Q: What does r2SCAN+rVV10 give for the etch step (*O)3SiF + HF(g) + NH3(g) → (*O)2SiF2 + *OH + NH3(g) (HF breaking the Si-O back bond, with NH3 as the proton's relay) on amorphous SiO2 surface with 1.4 free OH/nm² (cleavage of the 1.65 Å bond of the Si initially coordinated by F at 1.58 Å and O at 1.63, 1.63 and 1.65 Å, cell area 1.45 nm²) (remark: one patch of a glass that a learned potential made; one site of one small amorphous model; the surface is metastable, as it has a lower form)?
A: The d(Si–F) of the new bond in the product is 1.58 angstrom and the d(O–H) of the new bond in the product is 0.96 angstrom.

Task: estimate the r2SCAN+rVV10 result for the etch step (*Ge)2(*SiF)SiF + F(g) → Si-F-Si, with the radical bridging the two atoms whose bond has parted (F• breaking the Si-Si dimer bond; Ge in place of two of the site's Si neighbours) on Si(100)-(2×1) slab fully F-capped at the dimers, one F per dimer atom (1.18 nm² surface cell) (remark: its electronic state is in doubt).
Answer: bond length of the newly formed Si–F bond in the product state 1.80 angstrom